Compound	Symmetry	System	Theory	Remark	Result
BaZnCd6	P4/mmm, no. 123	(110) plane strained biaxially by +1%	LDA	-	mean density of states in a window of roughly ±0.2 eV centred on EF 0.441 states/eV per atom; energy difference ΔE with respect to the unstrained lattice 1.137 meV atom⁻¹; mean in-plane stress σ∥ (positive = tensile) 0.789 GPa
MgSn2Bi2	Cmc21	-	WC	-	mean density of states in a window of roughly ±0.2 eV centred on EF 0.420 states/eV per atom
CrRu5Si4	P4/mmm, no. 123	-	r2SCAN+rVV10	not the ground state	mean density of states in a window of roughly ±0.2 eV centred on EF 0.265 states/eV per atom; largest single-site spin moment (m_max) 2.591 μ_B
AlB2-type HfB2	P6/mmm, no. 191	uniaxial [1-100] strain of +2%	HSE	-	mean density of states in a window of roughly ±0.2 eV centred on EF 0.084 states/eV per atom
Hf3V2C4N	R3m, no. 160	-	rMS-RPBEl	-	mean density of states in a window of roughly ±0.2 eV centred on EF 0.296 states/eV per atom
SnReS4	C2/m, no. 12	-	r²SCAN	-	mean density of states in a window of roughly ±0.2 eV centred on EF 0.324 states/eV per atom; spin polarisation of the electronic states near the Fermi level 51.27 %; largest single-site spin moment (m_max) 1.809 μ_B
Mg2Ni2Al	Immm	-	LDA	-	mean density of states in a window of roughly ±0.2 eV centred on EF 0.437 states/eV per atom
LiAl2	Fm-3m, no. 225	-	r²SCAN	-	mean density of states in a window of roughly ±0.2 eV centred on EF 0.342 states/eV per atom; average Fermi velocity 11.70 10⁵ m/s
Ag8Ni	I4/mmm, no. 139	-	r²SCAN	-	mean density of states in a window of roughly ±0.2 eV centred on EF 0.316 states/eV per atom
CaCu2Sn2	C2/m, no. 12	-	LDA	-	mean density of states in a window of roughly ±0.2 eV centred on EF 0.371 states/eV per atom
Hf3Ge2	P4/mbm, no. 127	external pressure of 2.5 GPa	GGA-PBEsol	-	mean density of states in a window of roughly ±0.2 eV centred on EF 0.681 states/eV per atom
epsilon-Ag3Sn	-	(100)-plane biaxial strain: +2%, cell clamped out of plane	GGA-PBEsol	-	mean density of states in a window of roughly ±0.2 eV centred on EF 0.291 states/eV per atom; energy difference ΔE with respect to the unstrained lattice 9.139 meV atom⁻¹; mean in-plane stress σ∥ (positive = tensile) 3.767 GPa